Formula, Symmetry, System, Functional, Remark, Result, experimental value
Ag16Cu8TcP7Se32, P1, -, DFT (r2SCAN), the magnetic order is undecided, largest atomic moment 1.13 μB; magnetisation 0.02 T; lead of parallel spins over the best other order -1 meV per magnetic atom, -
K2TeSe2, "Cmc2_1, orthorhombic", "Vac_Te×, Te-rich", r2SCAN+rVV10, -, formation energy 1.15 eV, -
enargite-type Cu3SbS4, -, -, r2SCAN+rVV10, -, density 4.79 g/cm³; energy above competing phases 24 meV/atom; cohesive energy 3.74 eV/atom; states at Fermi level 0.03 per eV per atom, "Cu3SbS4 (famatinite, I-42m): density = 4.687 g/cm³ (299 K, X-ray density)"
AuSi15C16, "Cm, monoclinic", -, DFT (r2SCAN), -, bulk modulus 220 GPa, -
Hf44TiB90, "Cmmm, orthorhombic", -, DFT (r2SCAN), -, net magnetic moment 0.00 μB per atom, -
HgGaSbTe, "R3m, rhombohedral", Na_i, "the study of a defect (r2SCAN+rVV10, against HSE06's band edges)", -, "defect's formation energy in mid-gap, under the growth that favours it 0.72 eV; interstitial's formation energy in mid-gap, from its element -1.00 eV", -
Ag2AlBSe4, "I-4, tetragonal", -, r2SCAN+rVV10, -, computed band gap 1.81 eV, -
BiAsS3, "Pna2_1, orthorhombic", -, hybrid DFT (HSE06), -, computed band gap 2.02 eV, -
Cd2OSe, I-42d, interstitial Al, "the study of a defect (r2SCAN, against HSE06's band edges)", -, "defect's formation energy in mid-gap, under the growth that favours it 1.02 eV; interstitial's formation energy in mid-gap, from its element -3.52 eV", -
ZrTi2Ge, "Cmcm, orthorhombic", -, r2SCAN+rVV10, -, formation energy -0.63 eV per atom, -
Ba3Y2O6, "I4/mmm, tetragonal", -, a search for surface states (r2SCAN), may differ on a face or cut of like energy, computed reach of empty surface states into the gap 0.00 eV; computed reach of filled surface states into the gap 0.01 eV; computed part of the gap that surface states fill 0.01 eV, -
La31Bi, "Pm-3m, cubic", compare: elements, DFT (LDA), -, volume in LDA 31.69 Å³ per atom; formation energy in LDA -0.061 eV per atom, -
InAl2P3, "Cc, monoclinic", -, hybrid DFT (HSE06), -, computed least direct gap 2.50 eV; computed band gap with spin-orbit coupling 2.29 eV, -
Zn15BeTi16O48, "R3, rhombohedral", -, r2SCANh, -, net magnetic moment 0.00 μB per atom, -
ZrGe2O6, Pbcn, "neutral O vacancy, O-rich", DFT (r2SCAN), -, formation energy 4.63 eV, -
Tb3Se4 (111), "I-43d, cubic", -, r2SCAN+rVV10, perhaps lowered by a distortion, surface energy 0.77 J/m², -
Zr5Sb3S, P63/mcm, (11-22) surface, r2SCAN+rVV10, -, work function 3.85 eV, -
LiAlGeSe4, "I-4, tetragonal", -, hybrid DFT (HSE06), -, computed least direct gap 3.27 eV; computed band gap with spin-orbit coupling 2.66 eV, -
BaPtSi2, Pmmn, interstitial P, DFT (r2SCAN), -, binding energy of one added P atom -1.07 eV; volume that one added P atom takes up 22.0 Å³; change of the cell's net moment with one P atom added 0.00 μB, -
Hf6N5, "C2/m, monoclinic", -, DFT (r2SCAN), -, net magnetic moment 0.00 μB per atom, -
L21 Rh2MnGe (221), -, -, DFT (r2SCAN), -, surface energy 1.78 J/m², -
Sm3AgSiS7, P63, -, hybrid DFT (HSE06), -, formation energy -1.69 eV per atom, -
Cr3CN, "Cmcm, orthorhombic", -, DFT (r2SCAN), -, density 6.35 g/cm³; energy above competing phases 123 meV/atom; cohesive energy 4.80 eV/atom; states at Fermi level 0.49 per eV per atom, -
In2TeSe, R3m, neutral Se vacancy, DFT (r2SCAN), -, change of the net moment by a vacancy 0.00 μB, -